First-principles data

Task: estimate the PBEsol result for tetragonal IrNi2Cu (#123).
Answer: net spin moment 0.31 Bohr magnetons per atom

Task: estimate the PBEsol result for a sheet of HfSe3 (on the lattice of HfTe3).
Answer: average nearest-neighbor distance 2.536 Å, out-of-plane distance between the outermost atoms 5.865 Å and ⟨d⟩ from the Se site to its 4 NNs 2.842 Å

In the lab, SnO (tetragonal, PbO (red) type, P4/nmm) shows a density of 6.25 g/cm³.
Task: estimate the rev-vdW-DF2 result for orthorhombic SnO (#64).
Answer: unit-cell edge length a 4.600 Å, lattice parameter b 5.156 Å, cell parameter along the c axis 12.13 Å, density ρ 6.222 g/cm3, average nearest-neighbor distance 2.162 Å and shortest interatomic distance involving Sn 2.162 Å

Task: estimate the LDA result for orthorhombic Au5PdSn2 (#25).
Answer: E_form -0.14 eV/atom

Q: What does PBEsol give for C15 YIr2 (Fd-3m) (-1% biaxial strain in the (001) plane)?
A: The N(E) within ~0.2 eV of E_F is 0.603 states/eV per atom, the E(ε) − E(0) is 3.497 meV/atom and the mean in-plane stress (negative in compression) is -3.237 GPa.

Task: estimate the PBEsol result for orthorhombic WAl2 (#65) (with the lattice vectors of TiAl2).
Answer: N(E) within ~0.2 eV of E_F 0.720 states/eV per atom

Task: estimate the PET-MAD-S 1.6 (machine-learned potential) result for tetragonal CaMgS2 (#123).
Answer: wavenumber of the lowest-lying optical phonon at the Brillouin zone centre (negative if imaginary) 115.7 1/cm

Task: estimate the PBE+D3(BJ) result for hexagonal WSTe (#187) ((0001)-plane biaxial strain: -2.4%) (remark: doubtful: the gap is so narrow that the bands may be crossed or inverted).
Answer: calculated minimum direct energy gap 0.558 eV

Q: What does PBE give for YSc2N3 (C2/m) (+1% biaxial strain in the (001) plane) (remark: without LO-TO splitting)?
A: The highest Γ-point phonon frequency is 588 1/cm.

Task: estimate the LDA result for trigonal Ba3SrTa2O9 (#164) ((0001)-plane biaxial strain: -4.5%).
Answer: electron band mass 0.57 m_e

Q: What does LAK give for BaCaTi2O6 (Fm-3m) (remark: doubtful: it includes the strain energy of another functional's geometry)?
A: The E_form is -3.41 eV/atom.

Task: estimate the PBEsol result for cubic ZnCo2Ge (#225) (remark: doubtful).
Answer: N(E) within ~0.2 eV of E_F 0.648 states/eV per atom and spin polarization P close to the Fermi level 21.08 %

As measured, unstrained SiC (cubic, F-43m) has a smallest direct gap of 6.0 eV (300 K).
Task: estimate the GW (G0W0@PBE) result for 4H-SiC ((0001)-plane biaxial strain: -0.8%).
Answer: calculated minimum direct energy gap 4.254 eV

Task: estimate the MACE-MPA-0 (machine-learned potential) result for monoclinic TaSbO5 (#10) ((001)-plane biaxial strain: +2.4%).
Answer: V/N 14.6 Å³/atom

Q: What does r²SCAN give for A15 Nb3Ge (Pm-3n) (-2% biaxial strain in the (110) plane)?
A: The N(E) within ~0.2 eV of E_F is 1.189 states/eV per atom, the E(ε) − E(0) is 11.74 meV/atom and the mean in-plane stress (negative in compression) is -6.201 GPa.

Q: What does LDA give for InGa4Sb5 (R3m)?
A: The E_form is -0.12 eV/atom.